When the point defect P_Se (next to 1 Ag, 2 Al and 1 Sn) in AgAlSe4Sn in No. 74 (1 of 16 replaced) is calculated with DFT-PBEsol, the substitution energy is 1.53 eV.

When Sb substituting for C in C in Fd-3m (1 in 32) is calculated with PET-MAD-S 1.6 (machine-learned potential), the substitution energy is 11.90 eV.

When the point defect La_Sr in Ag4GaSn3Sr2 in No. 21 (1 of 6 replaced) is calculated with r2SCAN+SOC (remark: doubtful: it includes the strain energy of another functional's geometry), the substitution energy is -0.59 eV.

We ran PET-OMat-S (machine-learned potential) on the point defect Sb_Bi in BiCuPd6 in No. 123 (1 of 4 replaced) and found that its substitution energy is -0.63 eV.

When the point defect Ge_Se in 2H-niobium(IV) selenide (1 of 16 replaced) is calculated with MACE-MPA-0 (machine-learned potential) (remark: doubtful: it includes the strain energy of another functional's geometry), the substitution energy is 2.93 eV.

We ran r2SCAN+D3(BJ)-ATM+SOC on I substituting for S (site 6 of 6) in Mo3ReS6Te2 in P1 (1 in 12) (remark: doubtful: it includes the strain energy of another functional's geometry) and found that its substitution energy is 1.53 eV.

When the point defect Pb_Al in a sheet of AlCl3 (aluminium trichloride) (1 of 8 replaced) is calculated with mBEEF (remark: doubtful: it includes the strain energy of another functional's geometry), the substitution energy is 3.84 eV.

When the point defect I_Se in Cs4CuKO2Se in No. 123 (1 of 4 replaced) is calculated with hybrid DFT (HSE06), the substitution energy is 0.49 eV.

When the point defect Fe_Pt (next to 8 Co, 2 Nb and 2 Ti) in Co6NbPt3Ti2 in No. 6 (1 of 6 replaced) is calculated with hybrid DFT (HSE06) (remark: doubtful: it includes the strain energy of another functional's geometry), the substitution energy is -5.36 eV.

When Tl substituting for Cd in AgCuCdGeSe4 in I-4 (1 in 4) is calculated with r2SCAN+rVV10+SOC (remark: doubtful: it includes the strain energy of another functional's geometry), the substitution energy is 1.16 eV.

When the point defect Bi_Ta (next to 4 N and 2 O) in NOTa in No. 12 (1 of 16 replaced) is calculated with DFT (r2SCAN), the substitution energy is 7.68 eV.

We ran PET-OMat-S (machine-learned potential) on the point defect Co_Ti in InNTi2 MAX phase (1 of 16 replaced) and found that its substitution energy is 2.44 eV.

When As substituting for Si (3-fold site) in Hf3Cu4Si4 in C2/m (1 in 12) is calculated with DFT (r2SCAN), the substitution energy is 0.41 eV.

We ran hybrid DFT (HSE06) on Y substituting for Zr in Zr2PdAl3 in R-3m (1 in 8) and found that its substitution energy is 0.27 eV.

When K substituting for La (next to 8 Ge and 4 Pt) in La2PtGe3 in Pmm2 (1 in 8) is calculated with BEEF-vdW (remark: doubtful: it includes the strain energy of another functional's geometry), the substitution energy is 2.43 eV.

When the point defect Pb_In (14-fold site) in Cu2In2Pd2TiZr in No. 115 (1 of 8 replaced) is calculated with OFR2 (remark: doubtful: it includes the strain energy of another functional's geometry), the substitution energy is 0.70 eV.

We ran hybrid DFT (HSE06) on the point defect Sb_In in Cu3Au-type InNi3 (1 of 8 replaced) (remark: doubtful: it includes the strain energy of another functional's geometry) and found that its substitution energy is -0.66 eV.

When the point defect Ga_Zn in Ca5O6Zn in No. 12 (1 of 4 replaced) is calculated with DFT-PBEsol, the substitution energy is 0.90 eV.

When the point defect Sn_Bi in Au3Bi2KRb2 in No. 166 (1 of 8 replaced) is calculated with r2SCAN+rVV10 (remark: doubtful), the substitution energy is 0.39 eV.

When the point defect Zn_Ga in Al2GaSb3 in No. 3 (1 of 4 replaced) is calculated with DFT-PBEsol, the substitution energy is 0.49 eV.

When the point defect N_O in AgO2Rb in No. 47 (1 of 16 replaced) is calculated with DFT (r2SCAN), the substitution energy is 3.62 eV.

When Hf substituting for V in VRh3 in Pm-3m (1 in 8) is calculated with SevenNet-l3i5 (machine-learned potential), the substitution energy is -1.64 eV.

We ran HSE06+D3(BJ) on the point defect Cl_S (site 2 of 3) in S3SeSnTa in No. 156 (1 of 12 replaced) and found that its substitution energy is 0.54 eV.

When Cl substituting for S (site 1 of 2) in MgCu2SiS3Se in Cm (1 in 15) is calculated with hybrid DFT (HSE06), the substitution energy is 1.33 eV.